First-principles data

Calculations on the (010) surface of TiIrSi2 [P21/m] (6.0 Å film) with PBEsol yield an average nearest-neighbor distance of 2.408 angstrom, a distance between the top and bottom atomic planes of the slab of 4.331 angstrom and a shortest interatomic contact of 2.264 angstrom.
With HSE06@PBE, we obtain for the beta-silicon carbide(110) surface (4.6 Å thick hydrogen-passivated film) an E_vac − E_VBM of 5.9 eV.
With SevenNet-0 (machine-learned potential), we obtain for NbTaHfTiO8 [P-1, #2] (remark: doubtful: the cell and its end members may not have kept one structure) an enthalpy of mixing ΔH_mix from the C2/m end members TiHf2NbO8 and TiTa2NbO8 of -0.678 meV atom⁻¹.
With HSE03, we obtain for a neutral Mg vacancy defect (VMg) (next to 4 Te) in Hg3Mg2STe4 [Cm, #8] (30-atom host supercell) (remark: doubtful: the step to a band edge, which was taken from another method's bands, may not hold here) a calculated maximum bandgap in the neighbourhood of the Fermi energy of 0.626 eV and a calculated E_gap (HOMO-LUMO) of 0.000 eV.
With r2SCAN, we obtain for the Ni2Pd2PtFe(100) surface [C2, #5] (4.3 Å thick) a workfunction of 5.0 eV.
Calculations on a neutral Mo-on-Se antisite in 2H-MoSe2 [P63/mmc] (24-atom cell, Mo-rich) with r2SCAN+rVV10 yield an E_form of 3.8 eV.
Calculations on a freestanding sheet of Sn3S4Se2 [Cm, #8] (2 ML) with vdW-DF-cx (remark: doubtful) yield an E_vac − E_VBM of 6.3 eV.
Calculations on a freestanding sheet of Janus SnSSe [P3m1, #156] (1L) with vdW-DF2 (remark: doubtful: it includes the strain energy of another functional's geometry) yield a formation energy from the elements of -0.2 eV atom⁻¹.
Calculations on NiCoFe2 [P4/mmm, #123] with WC yield a near-Fermi-level density of states (DOS, window half-width ≈ 0.2 eV) of 1.156 states/eV per atom, an avg. Fermi velocity v_F of 2.389 10⁵ m/s, a spin polarization near E_F of -74.92 % and a largest atomic spin magnetic moment of 2.768 μB.
Calculations on NbW3Se3S5 [Pm] with r2SCAN yield a calculated bandgap of 0.0 eV.
Calculations on a freestanding sheet of WNbS4 [Cm, #8] (1L) with PBE+D3(BJ) yield a cleavage energy E_cl of 0.6 J/m^2.
With revTPSS, we obtain for the (11-20) surface of Zn2STe [R3m] (4.0 Å film) (remark: doubtful: it includes the strain energy of another functional's geometry) a specific surface energy of 0.2 J/m^2.
Calculations on PbHf2SiO8 [I-4m2, #119] with PBE (remark: doubtful: it includes the strain energy of another functional's geometry) yield a formation energy from the elements of -2.5 eV atom⁻¹.
With LDA, we obtain for a (10-11) film of Sb (about 11 Å thick, with In for the outermost Sb) (remark: doubtful: a label or description may not fit the structure that was computed) a near-Fermi-level density of states (DOS, window half-width ≈ 0.2 eV) of 0.303 states/eV per atom.
Calculations on the (110) surface of LaNiSi [I41md] (5.9 Å film) with PBE yield a specific surface energy of 1.1 J/m^2.
Calculations on Mg2SiGeO6 [R3, #146] with LDA yield a calculated maximum bandgap in the neighbourhood of the Fermi energy of 4.936 eV and a calculated E_gap (HOMO-LUMO) of 4.936 eV.